DFT results

1. RbKCrO4 (P21/m): r²SCAN shifted to the HSE06 gap n(589 nm, E ⊥ ab) 1.85, refractive index along the b axis at 589 nm 1.88, a-axis refractive index at 589 nm 1.88
2. GaBi (Fm-3m): r²SCAN+rVV10 plasma energy ħω_p 9.90 eV, Fermi velocity vF (rms) 13.5 ×10⁵ m/s, ρ0λ product 7.01 ×10⁻¹⁶ Ω m²
3. KBaAsS4 (P21/m, #11): r²SCAN+rVV10 shifted to the HSE06 gap energy at which direct absorption first reaches 1 per micrometre 3.02 eV, calculated onset energy in excess of the band gap Eg 0.10 eV, energy at which direct absorption first reaches 10 per micrometre 3.95 eV, absorption coefficient at 589 nm from direct transitions 0.00 per μm, ideal solar conversion efficiency of a 0.5 micron thick PV cell without phonon-assisted absorption 4.2 %
4. SrCu2Se2 (Fddd): r²SCAN shifted to the HSE06 gap calculated onset energy in excess of the band gap Eg 0.22 eV, energy at which direct absorption first reaches 10 per micrometre 2.74 eV, absorption coefficient at 589 nm from direct transitions 3.7 per μm, ideal solar conversion efficiency of a 0.5 micron thick PV cell without phonon-assisted absorption 26.3 %
5. Co2GeF8 (P-1, #2): r²SCAN+U shear modulus G 30.4 GPa, Young's modulus 80.7 GPa, Poisson's ratio 0.33, ρ 4.49 g/cm3, bulk modulus under hydrostatic loading 74.7 GPa, universal anisotropy index A^U 2.9
6. SmMnSbO (P4/nmm, #129): HSE06 (remark: 4f levels left out) calculated band gap 1.01 eV
7. CdCoP2O7 (P1): HSE06 calculated Eg (direct) 4.86 eV
8. YCo2Ga2 (P4/nmm, #129): r2SCAN total magnetic moment per atom 0.00 μ_B/atom
9. BaPdCu5P2 (P4/mmm, #123): r2SCAN CIELAB lightness L* 75, a* value 0.00, colour coordinate b* 8, chroma in the CIE L*a*b* colour space 8
10. TlBa2PuO6 (C2/m): r2SCAN calculated band gap 1.30 eV
11. Ni13Rh2 (P-1): r2SCAN Fermi-level DOS projected onto Ni 3d orbitals (per eV per Ni atom) 0.97, Fermi-level DOS projected onto Rh 4d orbitals (per eV per Rh atom) 0.66
12. BaIr3Si2 (P6/mmm): r2SCAN average Bader volume of Ba 21.5 Å3, average Bader volume of Ir 20.8 Å3, average Bader volume of Si 10.4 Å3
13. Sb2(SO4)3 (P21/c, #14): r2SCAN shear modulus G 20.0 GPa, Young's modulus 48.0 GPa, Poisson's ratio 0.20, ρ 3.88 g/cm3, bulk modulus under hydrostatic loading 26.1 GPa, universal anisotropy index A^U 0.99
14. CoSeI (Pmmn): r²SCAN+rVV10 formation energy per atom -0.24 eV/atom
15. ScMgAg4 (C2/m, #12): r2SCAN Mg quadrupolar coupling constant CQ (absolute value) 2.82 MHz, highest NQR transition frequency for Mg 0.846 MHz
16. La4FeZn3 (P4/mmm, #123): r2SCAN average Bader volume of La 25.5 Å3, average Bader volume of Fe 26.1 Å3, average Bader volume of Zn 26.9 Å3
17. AgAu5In (C2/c, #15): r2SCAN electronic density of states at the Fermi level N(EF) 0.31 per eV per atom
18. CdSn2S3 (Imm2, #44): r²SCAN + spin-orbit coupling SOC-induced valence-band spin splitting 5 meV, valence-band spin-splitting coefficient α 0.18 eV Å, SOC-induced conduction-band spin splitting 0.00 meV, linear spin-splitting coefficient of the conduction band 0.14 eV Å
19. ZrZnAl (P-6m2): r2SCAN volume-normalized absorption cross section of a small nanosphere in water (400–700 nm) 13 μm²/μm³, volume-normalized absorption cross section of a small nanosphere in water (700–1350 nm) 5.3 μm²/μm³
20. Pd3Au2Sb2 (C2/m): r2SCAN electronic density of states at the Fermi level N(EF) 0.23 per eV per atom
21. Na2Ag3Cd (R-3m, #166): r2SCAN principal EFG component Vzz at the Na site -0.03 ×10²¹ V/m², principal EFG component Vzz at the Ag site -9.56 ×10²¹ V/m², ηQ(Ag) 0.09, principal EFG component Vzz at the Cd site -13.1 ×10²¹ V/m², ηQ(Cd) 0.01
22. YHfNi2As2 (P63/mmc, #194): r2SCAN volume per atom 16.9 Å3/atom
23. Ti3NiN (Cmcm, #63): r2SCAN C11 363 GPa, C12 133 GPa, C13 110 GPa, C22 292 GPa, C23 118 GPa, C33 361 GPa
24. K3Cr2Cl7 (I4/mmm, #139): r²SCAN+U+rVV10 spin polarisation of the current 100 %